| formula | space group | case | functional | remark | core-level Zn 2p binding-energy shift (relative to the perfect crystal) [eV] |
|---|---|---|---|---|---|
| IGZO | #10 | Zn-W pair (Zn_Ga–W_In), Ga and Zn ordered in rows, charge +2, on the In site with 6 O at 2.15 to 2.21 Å, atom: Zn with 5 O at 1.96 to 2.18 Å, part of the defect | PBEsol ΔSCF on r²SCAN geometries | such values missed their lab check, which had only other elements | 0.34 |